First-principles data

PET-MAD-S 1.6 (machine-learned potential) predicts that NaBe4As3 in R-3m has a bulk modulus K of 63 GPa.
MACE-MPA-0 (machine-learned potential) predicts that n = 2 Ruddlesden–Popper Sr3Ti2O7 has a formation enthalpy of -3.24 eV per atom.
PET-OMat-S (machine-learned potential) predicts that CsRhSe2 in R-3m has a G_H of 24.55 GPa, a Hill-averaged Young's modulus of 63.14 GPa, a C11 of 100.4 GPa, a C12 of 28.59 GPa, a C13 of 29.86 GPa and a C33 of 70.46 GPa.
MACE-MPA-0 (machine-learned potential) predicts that Ti3MnAu8 in Immm has a shear sound speed (polycrystalline) of 2.100 km s⁻¹ and a Debye temperature Θ_D from the average sound velocity of 271.8 K.
r²SCAN+rVV10 predicts that Ni2GeO6 in C2/m (in the Pd2GeO6 lattice) (remark: without LO-TO splitting) has a highest Γ-point phonon frequency of 588 cm^-1.
rigid-ion Morse (force field) predicts that Sr2MnO3 in Immm (under uniaxial strain of -1% in the [010] direction) (remark: doubtful: it relaxed to a cell whose proportions differ from the given one's by over 8%; without LO-TO splitting) has a highest Γ-point phonon frequency of 600 cm^-1.
r2SCAN predicts that Be6S5O in P31m (biaxial ε_∥ = -0.8%, (0001) plane) has a low-frequency dielectric constant of 7.6.
OFR2 gives CrWSb4 in I422 a DOS within ~0.4 eV of E_F of 0.631 states/eV per atom, an electron spin polarization in an energy window around E_F of -0.29 %, a largest local magnetic moment (spin contribution) of 2.842 μB and a mixing energy relative to CrSb2 and WSb2 in the I4/mcm structure of -17.11 meV atom⁻¹.
PBEsol gives Sn2CGe in P6_3mc a bulk modulus K of 75 GPa.
PBEsol gives HgCd2SSe2 in P3m1 (remark: without LO-TO splitting) a highest Γ-point phonon frequency of 263 cm^-1.
HSE06 predicts that PtZn3 in I4/mmm has a computed E_gap of 0.00 eV.
r²SCAN+D3(BJ) gives Zn2AsBr in I-42d an average ε_∞ of 6.373 and an orientationally averaged refractive index in the long-wavelength limit of 2.524.
PET-OMat-S (machine-learned potential) gives Ba2Sb in Fm-3m a G_H of 11.11 GPa, a Hill-averaged Young's modulus of 28.61 GPa, a C11 of 44.13 GPa, a C12 of 11.59 GPa, a C44 of 8.57 GPa and a Poisson's ratio ν_H in the Hill approximation of 0.287.
PBEsol gives lithium thioindate (LiInS2) in I4/mcm an electron effective mass m* of 0.27 m₀.
HSE06 predicts that TaWIr6 in P-6m2 has a lowest zone-center optical phonon frequency (negative if imaginary) of 107.9 cm^-1.
r²SCAN+D3(BJ) gives Sr3Ag2Zn in P2/m an atomic volume of 28.6 A^3/atom.